DFT results

compound; space group; system; functional; remark; energy of substitution [eV]
Ga1 Ir1 Mg1 Ti1; No. 216; Nb replacing Ti (Nb_Ti), substitution level 1/16; SevenNet-l3i5 (machine-learned potential); -; 0.53
Co1 Fe2 O9 Sr3; No. 164; K replacing Sr (K_Sr) (site 2 of 2), substitution level 1/9; r²SCAN+rVV10; -; 4.46
H1 I1 O1 Sr1; No. 186; Te replacing I (Te_I), substitution level 1/8; MACE-MPA-0 (machine-learned potential); -; 1.91
Ca3 Ni8 Pt1; No. 166; Ba replacing Ca (Ba_Ca) (20-fold site), substitution level 1/9; PBEsol; doubtful: it relaxed to a cell whose proportions differ from the given one's by over 8%; 1.10
Al1 Ba1 F1 O4 Sr2; No. 140; Bi replacing Sr (Bi_Sr), substitution level 1/8; MACE-MPA-0 (machine-learned potential); -; 5.17
Ta2CSb2; R-3m; Zr substituting for Ta, 1 in 14; HSE06+D3(BJ); -; -0.95
Cd3 S4 Sn1; No. 123; P replacing S (P_S) (next to 5 Cd and 1 Sn), substitution level 1/16; r²SCAN-L; doubtful: it includes the strain energy of another functional's geometry; 1.39
niobium gallium carbide MAX phase; No. 194; Zn replacing Ga (Zn_Ga), substitution level 1/8; r²SCAN+D3(BJ); -; 0.64
Co1 Mn3; No. 221; Cu replacing Co (Cu_Co), substitution level 1/8; r²SCAN; doubtful: it includes the strain energy of another functional's geometry; -8.32
Br2 I1 Tl1; No. 194; Cl replacing I (Cl_I), substitution level 1/8; MACE-MPA-0 (machine-learned potential); -; 0.18
ordered AlAs0.75Sb0.25; No. 8; Cd replacing Al (Cd_Al) (site 3 of 6), substitution level 1/24; r²SCAN+D3(BJ); doubtful; 1.22
Al5 P1 Ru6; No. 12; Ga replacing Al (Ga_Al) (site 2 of 3), substitution level 1/10; PBEsol; -; 0.75
C15 NbCo2; No. 227; Mg replacing Nb (Mg_Nb), substitution level 1/8; HSE06; doubtful: it includes the strain energy of another functional's geometry; -11.29
Mo1 Si1 Ta1; No. 189; As replacing Si (As_Si) (6-fold site), substitution level 1/9; HSE06; -; 0.52
A15 Mo3Al; No. 223; Bi replacing Mo (Bi_Mo), substitution level 1/24; HSE06; -; 4.10
Mg2Rh6C; Fm-3m; P substituting for C, 1 in 4; AM05; doubtful: it includes the strain energy of another functional's geometry; -0.96
Pd5 Sb1 Ti1; No. 123; Cd replacing Sb (Cd_Sb), substitution level 1/4; LDA; doubtful: it includes the strain energy of another functional's geometry; 0.06
Al4 Mo1; No. 8; Zn replacing Al (Zn_Al) (site 1 of 7), substitution level 1/24; SevenNet-l3i5 (machine-learned potential); -; 0.57
Al2 C1; No. 164; Pb replacing Al (Pb_Al), substitution level 1/18; LDA; doubtful: it includes the strain energy of another functional's geometry; 2.73
As1 B2 In1 P2; No. 156; Se replacing As (Se_As), substitution level 1/4; PBEsol; -; 1.07
Ta4 V9; No. 166; Mn replacing vanadium (Mn_V) (6-fold site), substitution level 1/36; HSE06; doubtful: the cell isn't fully relaxed; 1.06
Br2 Cl1 Y1; No. 12; Se replacing Br (Se_Br), substitution level 1/16; SevenNet-l3i5 (machine-learned potential); doubtful: it includes the strain energy of another functional's geometry; 2.20
Ba2As; Pnma; Ge substituting for As, 1 in 8; r²SCAN; -; 1.22
layered hexagonal MgMoN2; -; Lu replacing Mg (Lu_Mg), substitution level 1/8; rVV10; doubtful: it includes the strain energy of another functional's geometry; 0.46